DFT results

| crystal | case | functional | remark | result |
|---|---|---|---|---|
| NH3* + F* → NH2* + HF* step on the (0001) surface of Co | - | harmonic transition-state theory on RPBE//rev-vdW-DF2 | - | log10(kf/s⁻¹) at 200 °C, per site at unit coverages 4.5; log10(kf/s⁻¹) at 300 °C, per site at unit coverages 5.8; log10(kf/s⁻¹) at 400 °C, per site at unit coverages 6.8; log10 of the reverse rate constant in s⁻¹ at 300 °C, per site at unit coverages 9.5 |
| the reaction Mo(NH)F* + H* → Mo(NH)* + HF* on Mo/N-terminated β-Mo2N(001) | - | harmonic transition-state theory on optB88-vdW//rev-vdW-DF2 | the same calculation in rev-vdW-DF2 missed its lab check on barriers; the barrier may be far too high, as the path may not begin at the reactant's lowest pose | log10(kf/s⁻¹) at 200 °C, per site at unit coverages -16.1; log10(kf/s⁻¹) at 300 °C, per site at unit coverages -10.9; log10(kf/s⁻¹) at 400 °C, per site at unit coverages -7.2 |
| reaction Al(Me-amd)* → Al* + Me-amd* on Rh(111) | Me-amd: N,N'-dimethylacetamidinate | harmonic transition-state theory on r2SCAN+rVV10//rev-vdW-DF2 | the same calculation in rev-vdW-DF2 missed its lab check on barriers; the slab's lower magnetic state isn't used | log10 of the forward rate coefficient in s⁻¹ at 200 °C 2.5; log10 of the forward rate coefficient in s⁻¹ at 300 °C 3.8; log10 of the forward rate coefficient in s⁻¹ at 400 °C 4.8; log10 of the reverse rate constant in s⁻¹ at 300 °C, per site at unit coverages 9.8 |
| surface step MoO(acac)* → MoO* + acac* on the Mo(321) surface | acac: acetylacetonate | harmonic transition-state theory on r2SCAN+rVV10//rev-vdW-DF2 | the same calculation in rev-vdW-DF2 missed its lab check on barriers; the barrier may be far too high, as the path may not begin at the reactant's lowest pose; no saddle, as the path falls straight to the products | log10 of the forward rate coefficient in s⁻¹ at 200 °C -3.4; log10 of the forward rate coefficient in s⁻¹ at 300 °C -0.5; log10 of the forward rate coefficient in s⁻¹ at 400 °C 1.5; log10 of the reverse rate constant in s⁻¹ at 300 °C, per site at unit coverages 1.7 |
| the reaction NH3* → NH2* + H* on Ir(111) precovered with 1.9 acac per nm² | 1.61 nm² cell, acac: acetylacetonate | harmonic transition-state theory on RPBE//rev-vdW-DF2 | - | log10 of the forward rate coefficient in s⁻¹ at 200 °C 1.2; log10 of the forward rate coefficient in s⁻¹ at 300 °C 3.3; log10 of the forward rate coefficient in s⁻¹ at 400 °C 4.8; log10 of the reverse rate constant in s⁻¹ at 300 °C, per site at unit coverages 5.7 |
| reaction Ti(N(CH3)2)2(NH)Cl2* → Ti(N(CH3)2)2(HCl)NCl* on N/Ti-terminated TiN(100) | - | harmonic transition-state theory on RPBE//rev-vdW-DF2 | - | log10 of the forward rate coefficient in s⁻¹ at 200 °C -3.8; log10 of the forward rate coefficient in s⁻¹ at 300 °C -0.8; log10 of the forward rate coefficient in s⁻¹ at 400 °C 1.4; log10(k_rev/s⁻¹) at 300 °C 12.1 |
| step HI* + Cl* → HCl* + I* on Ru(0001) with a preadsorbed Cl coverage of 7.9 nm⁻² | in-plane cell area 1.02 nm² | harmonic transition-state theory on optB88-vdW//rev-vdW-DF2 | the same calculation in rev-vdW-DF2 missed its lab check on clean surfaces' barriers; an adsorbed state may be short-lived; the barrier may be too high, as the path starts above the reactants' lowest state | log10(kf/s⁻¹) at 200 °C, per site at unit coverages 1.1; log10(kf/s⁻¹) at 300 °C, per site at unit coverages 2.9; log10(kf/s⁻¹) at 400 °C, per site at unit coverages 4.1 |
| the reaction Ti(N(CH3)2)3(Cp)* → Ti(cyclo[CCHCHCHCH])(N(CH3)2)3* + H* on Si-terminated C49-TiSi2(021) (axes a < c < b) | - | harmonic transition-state theory on r2SCAN+rVV10//rev-vdW-DF2 | the same calculation in rev-vdW-DF2 missed its lab check on barriers | log10 of the forward rate coefficient in s⁻¹ at 200 °C 6.1; log10 of the forward rate coefficient in s⁻¹ at 300 °C 7.3; log10 of the forward rate coefficient in s⁻¹ at 400 °C 8.1; log10 of the reverse rate constant in s⁻¹ at 300 °C, per site at unit coverages 2.0; common logarithm of the reaction probability per molecule striking the surface from the gas at 300 °C -1.9 |